Simulation summary

With BEEF-vdW, we obtain for Ti2NbMoN2 (P4mm) a density of states within about 0.4 eV of the Fermi level of 0.572 states/eV per atom. With vdW-DF-cx, we obtain for CoNi2Ga (P4/mmm) a density of states within about 0.4 eV of the Fermi level of 1.223 states/eV per atom, a spin polarisation near the Fermi level of -61.00 % and a largest spin moment on one atom of 1.297 μB. With r2SCAN meta-GGA, we obtain for Ti4V4C3N (I4mm) a density of states within about 0.4 eV of the Fermi level of 0.628 states/eV per atom. Calculations on La2Y3Ta2O12 (C2/m) with HLE17 (remark: doubtful: a missing or small moment may come from starting with too little spin, or none) yield a density of states within about 0.4 eV of the Fermi level of 0.122 states/eV per atom. With WC, we obtain for SnCSi6 (Pmm2) a density of states within about 0.4 eV of the Fermi level of 0.125 states/eV per atom. Calculations on TiFeIrGa (F-43m) with DFT (PBEsol) yield a density of states within about 0.4 eV of the Fermi level of 0.353 states/eV per atom. Calculations on C7Si9 (R3m) with HSE06 hybrid DFT yield a density of states within about 0.4 eV of the Fermi level of 0.181 states/eV per atom. Calculations on Pt3Se4S4 (R3) with DFT-LDA yield a density of states within about 0.4 eV of the Fermi level of 0.524 states/eV per atom. Calculations on Cs2ZnF5 (P4/mmm) with optB88-vdW yield a density of states within about 0.4 eV of the Fermi level of 1.161 states/eV per atom. Calculations on ordered Rh3As0.5P1.5 (Fmm2) with r2SCAN meta-GGA yield a density of states within about 0.4 eV of the Fermi level of 0.513 states/eV per atom and a highest zone-centre vibration of the computed cell of 412.0 cm⁻¹. With HSE06 hybrid DFT, we obtain for HfScAu8Zn2 (P-1) (P = 1.5 GPa) a density of states within about 0.4 eV of the Fermi level of 0.281 states/eV per atom. Calculations on CrHfAs2 (P-3m1) with HSEsol yield a density of states within about 0.4 eV of the Fermi level of 0.322 states/eV per atom and a largest spin moment on one atom of 3.294 μB. With optB86b-vdW, we obtain for NiPt4 (C2/m) a density of states within about 0.4 eV of the Fermi level of 1.463 states/eV per atom, a spin polarisation near the Fermi level of -17.52 % and a largest spin moment on one atom of 0.731 μB. With HSEsol, we obtain for NiSi2 (Fm-3m) a density of states within about 0.4 eV of the Fermi level of 0.232 states/eV per atom. With HSE06 hybrid DFT, we obtain for MnOsSi4 (P4/mmm) a density of states within about 0.4 eV of the Fermi level of 0.233 states/eV per atom. With HSE06 hybrid DFT, we obtain for HfTi3Ga4Sb4 (I4mm) a density of states within about 0.4 eV of the Fermi level of 0.596 states/eV per atom. Calculations on Sc3AsS2 (C2/m) with DFT (PBEsol) yield a density of states within about 0.4 eV of the Fermi level of 0.425 states/eV per atom. With HSE12s, we obtain for W2Co6Al3Cu (I4mm) a density of states within about 0.4 eV of the Fermi level of 0.347 states/eV per atom. With DFT (PBEsol), we obtain for AgPS (Pnma) (ε_biax = +1.2% in the (001) plane) a density of states within about 0.4 eV of the Fermi level of 0.081 states/eV per atom, an energy relative to the unstrained cell of 1.515 meV/atom and a mean in-plane stress, positive in tension of 0.975 GPa. With DFT-LDA, we obtain for AsP (P-3m1) (remark: doubtful: it relaxed to a cell whose proportions differ from the given one's by over 8%) a density of states within about 0.4 eV of the Fermi level of 0.180 states/eV per atom. With r2SCAN meta-GGA, we obtain for CsKBiF6 (P3m1) (remark: doubtful: the average over energy may be far from the value at the Fermi level itself, and can even change the other way) a density of states within about 0.4 eV of the Fermi level of 0.293 states/eV per atom. With AM05, we obtain for Mg6Tl2N (Fm-3m) a density of states within about 0.4 eV of the Fermi level of 0.389 states/eV per atom. With HSE12, we obtain for VTaGe4 (P-1) a density of states within about 0.4 eV of the Fermi level of 0.260 states/eV per atom. With WC, we obtain for fluorite-type PtAl2 (Fm-3m) (remark: doubtful) a density of states within about 0.4 eV of the Fermi level of 0.348 states/eV per atom.